compound  symmetry  functional  crystallographic density D<sub>x</sub> [g/cm3]  decomposition energy (negative if stable) [meV/atom]  crystal binding energy relative to isolated atoms [eV/atom]
La3AgO6  P2/m  r²SCAN  6.66  -7  6.03